Computed values

DFT-r2SCAN run on a-Ga-Zn-O (cation ratio Ga:Zn = 1:5), Zn atom (bonded to 3 O; to 4 O without the defect; 2.73 Å from the defect) at an O vacancy holding one H (charge -1; as H on metal; the missing O was bonded to 1 Ga and 3 Zn; nearest metals Ga at 1.6 Å, Zn at 1.8 Å, Zn at 2.1 Å, Zn at 2.7 Å and Ga at 3.2 Å) (remark: such values missed their lab check; a learned potential made the glass; metals trap two of the electrons, and in HSE06 such forms are almost never as stable as charge +1) finished: ⁶⁷Zn quadrupole coupling C_Q (eQV_zz/h) = 58.2 MHz, η (EFG) = 0.26
HSE06 on r2SCAN geometries run on a-In-Zn-O (cation ratio In:Zn = 1:3), Zn atom (bonded to 4 O; 3.18 Å from the defect) at interstitial H (charge +1; as a hydroxyl; nearest metals Zn at 2.3 Å, Zn at 2.5 Å, In at 2.6 Å, In at 2.9 Å and Zn at 2.9 Å) (remark: such values missed their lab check; a learned potential made the glass; includes a lasting rearrangement of the glass) finished: ⁶⁷Zn quadrupole coupling C_Q (eQV_zz/h) = -10.3 MHz
HSE06 on r2SCAN geometries run on a-In-Zn-O (cation ratio In:Zn = 1:5), Zn atom (neighbours O at 1.89 and 1.98 Å; H at 1.66 and 1.80 Å; nearest metal Zn at 2.72 Å; 1.66 Å from the defect) at an O vacancy holding two H (charge 0; as two H on metals; the missing O was bonded to 4 Zn; nearest metals Zn at 1.7 Å, Zn at 2.0 Å, Zn at 2.1 Å, Zn at 2.6 Å and In at 3.1 Å) (remark: such values missed their lab check; a learned potential made the glass) finished: ⁶⁷Zn quadrupole coupling C_Q (eQV_zz/h) = -27.9 MHz, η (EFG) = 0.86
HSE06 on r2SCAN geometries run on a-Ga-Zn-O (cation ratio Ga:Zn = 1:2), Zn atom (bonded to 5 O; to 4 O without the defect; 3.94 Å from the defect) at an O vacancy (charge +2; the missing O was bonded to 1 Ga and 2 Zn; nearest metals Zn at 2.4 Å, Ga at 2.4 Å, Zn at 3.0 Å, Zn at 3.2 Å and Zn at 3.5 Å) (remark: such values missed their lab check; a learned potential made the glass) finished: ⁶⁷Zn quadrupole coupling C_Q (eQV_zz/h) = 25.6 MHz
LAK on r2SCAN geometries run on amorphous indium gallium zinc oxide with an atomic ratio of In:Ga:Zn = 1:3:2, Zn atom (bonded to 4 O; 3.99 Å from the defect) at an O vacancy (charge 0; the missing O was bonded to 1 In, 1 Ga and 2 Zn; nearest metals In at 1.5 Å, Zn at 1.8 Å, Ga at 2.0 Å, Zn at 2.5 Å and Ga at 3.6 Å) (remark: such values missed their lab check; a learned potential made the glass) finished: ⁶⁷Zn quadrupole coupling C_Q (eQV_zz/h) = 26.2 MHz
LAK on r2SCAN geometries run on amorphous In-Zn oxide (In:Zn = 2:1), Zn atom (bonded to 5 O at 1.97 to 2.24 Å), defect-free, quenched sample 7 (remark: such values missed their lab check; a learned potential made the glass) finished: ⁶⁷Zn quadrupole coupling C_Q (eQV_zz/h) = -9.0 MHz
DFT-r2SCAN run on amorphous Ga-Zn oxide (Ga:Zn = 5:1), Zn atom (bonded to 5 O; 2.77 Å from the defect) at an O vacancy (charge +2; the missing O was bonded to 2 Ga and 2 Zn; nearest metals Ga at 2.2 Å, Ga at 2.4 Å, Zn at 2.5 Å, Zn at 2.8 Å and Ga at 3.4 Å) (remark: such values missed their lab check; a learned potential made the glass) finished: ⁶⁷Zn quadrupole coupling C_Q (eQV_zz/h) = -9.9 MHz, η (EFG) = 0.78
r2SCAN with semicore states run on amorphous indium gallium zinc oxide with an atomic ratio of In:Ga:Zn = 10:1:1, Zn atom (bonded to 5 O at 1.91 to 2.30 Å), pristine, quenched model 5 (remark: such values missed their lab check; a learned potential made the glass) finished: ⁶⁷Zn quadrupole coupling C_Q (eQV_zz/h) = -27.0 MHz